Simulation summary

| compound | space group | case | theory | remark | result |
|---|---|---|---|---|---|
| YMg2Cu9 | P63/mmc | dilute Al solute | r²SCAN | it replaces Cu | dissolution energy at saturation 0.14 eV; volume change ΔV 3.6 Å³ per solute atom |
| O4RhSr2 | I41/acd | dilute Al impurity | r²SCAN | it replaces Rh | dissolution energy at saturation 0.22 eV; volume change ΔV -7.9 Å³ per solute atom |
| Ta2N | P-31m | dilute Hf solute on Ta's site | r²SCAN | - | dissolution energy at saturation 0.06 eV; volume change ΔV 2.3 Å³ per solute atom |
| TaW7 | P4/mmm | dilute La solute | r²SCAN | it replaces Ta | dissolution energy at saturation 4.31 eV; volume change ΔV 5.8 Å³ per solute atom |
| Ca2Cu3Rh | R-3m | dilute Ba impurity | r²SCAN | it replaces Ca | dissolution energy at saturation 0.72 eV; volume change ΔV 9.3 Å³ per solute atom |
| B1 NZr | - | dilute Co impurity | r²SCAN | it replaces Zr | dissolution energy at saturation 0.88 eV; volume change ΔV -3.2 Å³ per solute atom; magnetic moment of the solute atom 2.0 μB |
| NbP | I41md | dilute Bi solute | r²SCAN | it replaces P | dissolution energy at saturation 2.39 eV; volume change ΔV 13.5 Å³ per solute atom |
| alpha-SnO | P4/nmm | dilute As solute | r2SCAN+rVV10 | it replaces Sn | dissolution energy at saturation 2.35 eV; volume change ΔV -8.8 Å³ per solute atom; maximum binding energy between the solute and a neighbouring vacancy 0.99 eV |
| B3Ni4 | C2/c | dilute P impurity | r²SCAN | it replaces B | dissolution energy at saturation 1.27 eV; volume change ΔV 5.3 Å³ per solute atom |
| Ti3VN4 | Pm-3m | dilute Co solute | r²SCAN | it replaces V | dissolution energy at saturation 0.70 eV; volume change ΔV -0.6 Å³ per solute atom; magnetic moment of the solute atom 2.0 μB |
| CoGa5Sc3 | P-62m | dilute Mn impurity | r²SCAN | it replaces Co | dissolution energy at saturation -0.02 eV; volume change ΔV 6.3 Å³ per solute atom; magnetic moment of the solute atom 3.3 μB |
| B20 CoSi | P213 | dilute Al solute | r²SCAN | it replaces Si | dissolution energy at saturation 0.20 eV; volume change ΔV 2.3 Å³ per solute atom |